We ran rev-vdW-DF2//r²SCAN+rVV10 on the reaction H2S(g) → S(surface) + H2(g) on Ag(111) slab, initially bare, with S surface coverage of 13.9 atoms per square nanometre (surface unit cell of 0.86 nm²) (remark: r2SCAN+rVV10 missed its lab check; a rebuilt layer, which a real surface needn't reach) and found that its mean energy change of the reaction on going from zero to this coverage is -0.19 eV.
When the reaction H2S(g) → SH* + H* (dissociative adsorption; SH goes to the Si adatom and H to the Si rest atom) at an adatom and the nearest rest atom (bare Si and bare Si) on 2×2 adatom structure of clean Si(111) (surface cell area 1.54 nm²) is calculated with transition-state theory on RPBE//r²SCAN+rVV10 (remark: r2SCAN+rVV10 missed its lab check on barriers), the base-10 logarithm of the per-site rate (s⁻¹, per free site) of barrier crossing from the gas at 1 Torr and 400 °C is 1.8, the base-10 logarithm of the per-site rate (s⁻¹, per free site) of barrier crossing from the gas at 1 Torr and 600 °C is 1.9, the base-10 logarithm of the per-site rate (s⁻¹, per free site) of barrier crossing from the gas at 1 Torr and 800 °C is 2.0 and the base-10 logarithm of the per-site rate (s⁻¹, per free site) of barrier crossing from the gas at 1 Torr and 1000 °C is 2.1.
When Ge(GeH3)2(OH)–OGeH3 in an aqueous environment (reactant state, dash marks the bond to be attacked) is calculated with ωB97M-V/SMD//B3LYP-D4, the bond order (Wiberg) of the Ge–O linkage to the departing fragment is 0.76, the net atomic charge of the germanium centre from intrinsic atomic orbitals is 0.92 e, the IAO charge on the leaving O is -0.95 e, the ε_HOMO is -9.045 eV and the E_LUMO (possibly a diffuse state) is 0.927 eV.
We ran DFT-HSE06 on the Be_In–P_In complex in ZB InP (ground-state structure at each charge state q) and found that its lowest principal value of the defect elastic dipole, q = -1, Fermi energy at the valence-band maximum (expansion positive) is -20.8 eV, its intermediate principal double-force moment of the defect (elastic dipole, positive = expansive), charge -1, Fermi level at the top of the valence band is -19.8 eV and its highest principal component of the elastic dipole tensor, P_max (charge state -1, Fermi level at the valence band maximum, positive for expansion of the host) is -2.9 eV.
When interstitial Al in Mg3CdTe4 [P-43m] (an ordered alloy) is calculated with DD-RSH-CAM (remark: a lower state may be missing; spin-orbit coupling matters here, and is left out; this method missed its lab check), the (3+/+) charge transition level above the VBM is 1.43 eV, the (3+/+) charge transition level below the CBM is 1.92 eV, the (+/−) charge transition level above the VBM is 2.87 eV and the (+/−) charge transition level below the CBM is 0.48 eV.
When the reaction HCl* → Cl* + H* on Al/Rh-terminated RhAl(110) precovered with 6.9 Cl per nm² (1.01 nm² cell) is calculated with harmonic transition-state theory on optB88-vdW//rev-vdW-DF2 (remark: the same calculation in rev-vdW-DF2 missed its lab check on clean surfaces' barriers), the 300 °C reverse rate constant per site at unit coverages, log10(k/s⁻¹) is 3.8.
When ZnO (P63mc) with As on 2.78% of the Zn sites (1.2×10²¹ cm⁻³) (periodic array of neutral dopants, at the undoped r2SCAN lattice, site symmetry m, no spin-orbit coupling) is calculated with DFT-r2SCAN (remark: the same calculation in HSE06 missed its lab check; another form is close in energy, and other methods may prefer it), the band-filling shift of the absorption edge for as many electrons in the rigid bands of the dopant-free host is 1.353 eV, the optical mass m_opt of the unperturbed host bands filled to the same electron concentration is 0.470 m_0 and the unscreened plasma frequency ħω_p (rigid-band model of the undoped host, same electron density) is 1.86 eV.
When Bi_Zn in zincblende ZnSe [F-43m] (using elemental reference phases for the atomic chemical potentials) is calculated with r²SCAN with HSE06 band edges (remark: not converged with the cell's size; not checked against measurements), the formation energy with the Fermi level at midgap is 2.31 eV and the most stable charge state with the Fermi level at midgap is 1 e.
We ran RPBE + defect scattering theory on interstitial C next to a vacancy of Ni in Ni2Si [Pnma] (vacancy on the 4c Ni site whose nearest neighbor is Si at 2.32 Å) (remark: not checked against measurements) and found that its direction-averaged residual resistivity per atomic percent in the dilute limit is 24.9 μΩ cm per at.%.
When V on Hf's site at the coherent twin boundary through the cations on (111) in HfN [Fm-3m] is calculated with DFT-r2SCAN, the net atomic charge of V from Bader analysis, site nearest the fault plane is 1.19 e, the nearest-neighbor distance of V on the site nearest the fault plane is 2.294 Å, the vanadium Bader net charge away from the fault (bulk-like site) is 1.41 e, the nearest-neighbor distance of V far from the fault is 2.245 Å and the relaxation volume at a bulk-like site far from the fault plane is -3.1 Å3.
When Ga/V co-doped tetragonal ZrO2 (P42/nmc) with 6.25% Ga and 6.25% V on the cation sites (unstressed, disorder represented by a single Zr28Ga2V2O64 quasirandom cell) is calculated with DFT-r2SCAN (remark: the same calculation in r2SCAN+rVV10 missed its lab check; the tetragonal cell is distorted, and is tetragonal only on average), the energy relative to the monoclinic phase is 7.3 meV per formula unit.
We ran HSE06 on r²SCAN geometries on an O atom (bonded to 4 Zn; 2.59 Å from the defect) at an O vacancy holding one H (charge -1; as H on metal; the missing O was bonded to 2 Ga and 1 Zn; nearest metals Ga at 1.4 Å, Ga at 1.6 Å, Zn at 1.7 Å, Zn at 3.2 Å and Zn at 3.3 Å) in amorphous Ga-Zn oxide (Ga:Zn = 1:5) (remark: such values missed their lab check; a learned potential made the glass; it may ionize in a larger cell; metals trap two of the electrons, and in HSE06 such forms are almost never as stable as charge +1) and found that its ¹⁷O QCC (C_Q) is -2.23 MHz.